Simulation summary

Task: estimate the r2SCAN meta-GGA result for an O–P defect pair (O$_\text{i}$–P$_\text{Si}$) in 4H-CSi (4H polytype, charge +1, C1 symmetry, local vibrational mode: the highest of 3 found about its light atoms, an asymmetric C-O-Si stretch) (remark: the defect has a further local mode, which wasn't calculated).
Answer: fractional contribution of the defect's oxygen atom to the kinetic energy of the mode 0.59, squared amplitude of the normalized mass-weighted eigenvector on a C atom 1.40 Å from the defect O 0.35, squared amplitude of the normalized mass-weighted eigenvector on a Si atom 1.61 Å from the defect O 0.04 and angle of the mode eigenvector to the crystallographic c axis at the defect's oxygen atom 10 degrees

Task: estimate the r²SCAN+rVV10 result for polar orthorhombic (Pca21) ZrO$_2$ with La on 12.5% of the cation sites and Ta on 12.5% of the cation sites (cell and ions relaxed to zero stress, single Zr$_{24}$La$_4$Ta$_4$O$_{64}$ SQS cell) (remark: not checked against measurements; the polar phase is strongly distorted; uncertain, as one strain is very soft).
Answer: isotropic aggregate bulk modulus, (K$_V$ + K$_R$)/2 148 GPa and shear modulus (Voigt–Reuss–Hill average) 49 GPa

Q: What does r²SCAN+rVV10//PBE0-D3(BJ) give for the gas-phase reaction SiBr(CH3)3 → Si(CH2)(CH3)2 + HBr (remark: the same calculation in ωB97M-V missed its lab check on main-group barriers; the saddle lies below the separated products)?
A: The enthalpy of activation at 298 K for a single step is 284.1 kJ mol⁻¹.

Task: estimate the r²SCAN-D4//ωB97X-D3(BJ) result for the gas-phase dissociative electron attachment e⁻ + SnMe3(OSiMe3) → SnMe3⁻ + OSiMe3 (remark: not checked against measurements).
Answer: thermodynamic threshold (T = 0 K) 2.59 eV

Q: What does r²SCAN+rVV10//rev-vdW-DF2 give for the transfer of one oxygen atom from HCO* to the surface, leaving CH*, on Co/Si-terminated CoSi(100) with Si preadsorbed at an areal density of 13.7 nm⁻² (slab area 1.17 × 10⁻¹⁴ cm² per cell) (remark: the same calculation in rev-vdW-DF2 missed its lab check on clean surfaces' barriers; the barrier may be far too high, as the path may not begin at the reactant's lowest pose; the slab's lower magnetic state isn't used; the clean surface's value is doubtful)?
A: The difference in gas-referenced transition-state energy between the covered and clean surfaces (covered − clean) is 0.03 eV.

Task: estimate the ωB97M-V//PBE0-D3(BJ) result for the gas-phase reaction VO(OMe)3 → VO(OMe)2 + OMe (remark: not checked against measurements; unsure, as CCSD(T) disagrees).
Answer: bond dissociation enthalpy (BDE) at 298 K 330.9 kJ mol⁻¹, Gibbs free energy change of the reaction at 298 K and 1 bar 276 kJ mol⁻¹, Gibbs free energy change of the reaction at 500 K and 1 bar 238 kJ mol⁻¹ and Gibbs free energy change of the reaction at 700 K and 1 bar 200 kJ mol⁻¹

Task: estimate the a collision-limit estimate on ωB97M-V//PBE0-D3(BJ) result for the gas-phase reaction Zn(acac)2(NH3) → Zn(acac)2 + NH3 (acac: acetylacetonato) (remark: not checked against measurements).
Answer: log10 of an upper bound on the high-pressure rate constant in s⁻¹ at 200 °C 12.1 and log10 of an upper bound on the high-pressure rate constant in s⁻¹ at 300 °C 12.7

Q: What does r2SCAN meta-GGA give for an O atom (bonded to 4 In; 3.53 Å from the defect) at interstitial H (charge -1; as H on metal; nearest metals Ga at 1.5 Å, In at 1.9 Å, In at 3.1 Å, Ga at 3.2 Å and Ga at 3.2 Å) in amorphous indium gallium oxide with an atomic In:Ga ratio of 1:1 (remark: not checked against measurements; a learned potential made the glass; usually not the lowest form at this charge; without the cell's charged background, about 0.2 eV higher per unit of positive charge; with the core hole its sign may differ)?
A: The initial-state O 1s binding energy relative to the average for oxygen in the defect-free film is -0.21 eV and the initial-state O 1s core-level binding energy shift relative to the same atom in the defect-free structure is -0.37 eV.

Task: estimate the r²SCAN+rVV10 result for the reaction N-H* + Ge2H6 → N-GeH3* + GeH4 on amorphous Si2N2O with 1.7 NH2, 3.4 OH and 3.4 NH per nm² (1.18 nm² cell) (remark: not checked against measurements; its edge-sharing tetrahedra may be unusually reactive; one patch of a glass that a learned potential made; the slab has a lower form).
Answer: ΔE$_r$ for forming the adsorbed products from the non-interacting reactants -0.13 eV, ΔE$_r$ for non-interacting reactants going to non-interacting products 0.19 eV and gaseous product desorption energy 0.32 eV

Task: estimate the ωB97M-V//r²SCAN+rVV10 result for the reaction SbCl3(g) → SbCl2* + Cl* (dissociative adsorption) at two neighbouring rebonded atoms at a step's foot (bare Si and bare Si) on otherwise H-passivated Si(001)-2×1 surface with rebonded SB steps (slab model with a 4.73 nm² lateral cell) (remark: not checked against measurements).
Answer: ΔE$_{rxn}$ from the separated reactants to the product -3.59 eV

Task: estimate the HISS result for a vacancy–C defect pair (V$_\text{Si}$–C$_\text{Si}$) in zinc-blende GeSi (ordered compound, not a random alloy, M$_{tot}$(q = 0) = 0 μB, M$_{tot}$(q = -1) = 1 μB) (remark: the same atoms are lower as another defect; the spin is unsure; such values missed their lab check).
Answer: PL band width W(0 K) for electron capture by the 0 state 0.10 eV and full width at half maximum of the emission band at 0 K for hole capture at charge -1 0.09 eV

Task: estimate the ωB97M-V//ωB97X-D3(BJ) result for the gas-phase dissociation LiCl⁺ → Li⁺ + Cl (remark: not checked against measurements).
Answer: 0 K dissociation energy 0.51 eV

Q: What does r²SCAN+rVV10 give for Pca2₁ ZrO$_2$ with 3.12% Sr on cation sites, compensated by vacancies on 1.56% of O sites ((111) layer under equibiaxial strain of 0%, one Zr$_{31}$SrO$_{63}$ special quasi-random cell, domain-wall-free switching with interchange of spacer and polar sublayers) (remark: this method missed its lab check; real films switch at far lower fields)?
A: The intrinsic coercive field from max. dE/dP along the path, forward switching is 9.0 MV/cm and the intrinsic coercive field from the maximum slope of the switching path, backward is 7.4 MV/cm.

Q: What does DFT (PBEsol) give for the Cl impurity in a Σ5(001) twist boundary of FCC Rh (areal solute density 1.38 atoms/nm²) (remark: the same calculation in r2SCAN missed its lab check)?
A: The segregation energy at the most stable site, relative to the most stable site in bulk Rh (negative = bound) is -1.49 eV.

Q: What does ωB97M-V//PBE0-D3(BJ) give for the gas-phase reaction BHCl2 → BCl + HCl (remark: not checked against measurements)?
A: The reaction enthalpy at 298 K is 343.1 kJ mol⁻¹.

Task: estimate the RPBE result for diffusion of the pair of substitutional Cu and a vacancy on Ti sites along the Σ5 (310)[001] symmetric tilt grain boundary in rock-salt TiN (remark: not checked against measurements).
Answer: segregation energy relative to the same defect in bulk TiN (negative = favourable) -1.55 eV